{"formula": "reaction RhBr2(g) → RhBr(g) + Br(g)", "xc": "ωB97M-V//ωB97X-D3(BJ)", "remark": "not checked against measurements", "bond dissociation energy at 0 K [eV]": 2.38}
{"formula": "the gas-phase dissociation Si(OH)2(OEt)2 → Si(OH)2(OEt) + OEt", "xc": "r²SCAN-D4//ωB97X-D3(BJ)", "remark": "not checked against measurements; a structure keeps a stray imaginary mode", "bond dissociation energy at 0 K [eV]": 4.92}
{"formula": "the gas-phase dissociation Mo(C6H6)(CO) → Mo(C6H6) + CO", "xc": "r²SCAN-D4//ωB97X-D3(BJ)", "remark": "not checked against measurements", "bond dissociation energy at 0 K [eV]": 2.42}
{"formula": "reaction SiFI(g) → SiI(g) + F(g)", "xc": "ωB97M-V//ωB97X-D3(BJ)", "remark": "not checked against measurements", "bond dissociation energy at 0 K [eV]": 6.22}
{"formula": "reaction SbO2(g) → SbO(g) + O(g)", "xc": "B2GP-PLYP-D3(BJ)//ωB97X-D3(BJ)", "remark": "not checked against measurements", "bond dissociation energy at 0 K [eV]": 2.89}
{"formula": "P(OH) → P + OH (gas phase)", "xc": "ωB97M-V//ωB97X-D3(BJ)", "remark": "not checked against measurements", "bond dissociation energy at 0 K [eV]": 3.82}
{"formula": "the gas-phase dissociation Si(NMe2)2(OiPr) → Si(NMe2)(OiPr) + NMe2", "xc": "B2GP-PLYP-D3(BJ)//ωB97X-D3(BJ)", "remark": "not checked against measurements", "bond dissociation energy at 0 K [eV]": 1.90}
{"formula": "gas-phase dissociation InMe(NH3) → InMe + NH3", "xc": "r²SCAN-D4//ωB97X-D3(BJ)", "remark": "not checked against measurements", "bond dissociation energy at 0 K [eV]": 0.37}
{"formula": "reaction SnHF2(g) → SnF2(g) + H(g)", "xc": "B2GP-PLYP-D3(BJ)//ωB97X-D3(BJ)", "remark": "not checked against measurements", "bond dissociation energy at 0 K [eV]": 0.68}
{"formula": "the gas-phase dissociation InCl2(OEt) → InCl2 + OEt", "xc": "ωB97M-V//ωB97X-D3(BJ)", "remark": "not checked against measurements; a structure keeps a stray imaginary mode", "bond dissociation energy at 0 K [eV]": 2.86}
{"formula": "gas-phase Mo(CO)5 fragmentation yielding Mo(CO)4 and CO", "xc": "r²SCAN-D4//ωB97X-D3(BJ)", "remark": "not checked against measurements", "bond dissociation energy at 0 K [eV]": 1.72}
{"formula": "reaction GaHF(g) → GaF(g) + H(g)", "xc": "B2GP-PLYP-D3(BJ)//ωB97X-D3(BJ)", "remark": "not checked against measurements", "bond dissociation energy at 0 K [eV]": 0.79}
{"formula": "reaction CrCl4(g) → CrCl3(g) + Cl(g)", "xc": "CCSD(T)//ωB97X-D3(BJ)", "remark": "not checked against measurements; some of this molecule's thresholds have a large triples correction", "bond dissociation energy at 0 K [eV]": 2.57}
{"formula": "the gas-phase dissociation ZrMe(OMe) → ZrMe + OCH3", "xc": "CCSD(T)//ωB97X-D3(BJ)", "remark": "not checked against measurements; a ground state's spin is unsure; spin-contaminated", "bond dissociation energy at 0 K [eV]": 4.98}
{"formula": "dissociation of gaseous (GaF3)2 into its monomers", "xc": "r²SCAN-D4//ωB97X-D3(BJ)", "remark": "not checked against measurements", "bond dissociation energy at 0 K [eV]": 1.83}
{"formula": "gas-phase dissociation Mn(EtCp) → Mn + EtCp", "xc": "PBE0-D3(BJ)//ωB97X-D3(BJ)", "remark": "not checked against measurements", "bond dissociation energy at 0 K [eV]": 2.49}
{"formula": "gas-phase dissociation Ta(NtBu)H3 → TaH3 + NtBu", "xc": "CCSD(T)//ωB97X-D3(BJ)", "remark": "not checked against measurements", "bond dissociation energy at 0 K [eV]": 6.83}
{"formula": "gas-phase PtCl2(CO) fragmentation yielding PtCl2 and CO", "xc": "ωB97M-V//ωB97X-D3(BJ)", "remark": "not checked against measurements", "bond dissociation energy at 0 K [eV]": 1.49}
{"formula": "gas-phase dissociation InF3(NCMe) → InF2(NCMe) + F", "case": "NCMe: acetonitrile", "xc": "ωB97M-V//ωB97X-D3(BJ)", "remark": "not checked against measurements", "bond dissociation energy at 0 K [eV]": 4.78}
{"formula": "gas-phase dissociation GaMe2(CF3) → GaMe(CF3) + CH3", "xc": "B2GP-PLYP-D3(BJ)//ωB97X-D3(BJ)", "remark": "not checked against measurements", "bond dissociation energy at 0 K [eV]": 3.23}
{"formula": "reaction WHCl2(g) → WHCl(g) + Cl(g)", "xc": "CCSD(T)//ωB97X-D3(BJ)", "remark": "not checked against measurements", "bond dissociation energy at 0 K [eV]": 4.47}
{"formula": "gas-phase dissociation Ti(OMe)4(OH2) → Ti(OMe)4 + H2O", "xc": "r²SCAN-D4//ωB97X-D3(BJ)", "remark": "not checked against measurements", "bond dissociation energy at 0 K [eV]": 0.35}
{"formula": "reaction TaClBr4(g) → TaBr4(g) + Cl(g)", "xc": "PBE0-D3(BJ)//ωB97X-D3(BJ)", "remark": "not checked against measurements", "bond dissociation energy at 0 K [eV]": 3.54}
{"formula": "gas-phase dissociation EtNH2 → NH2CH2CH2 + H", "case": "parent molecule: ethylamine", "xc": "ωB97M-V//ωB97X-D3(BJ)", "remark": "not checked against measurements", "bond dissociation energy at 0 K [eV]": 4.30}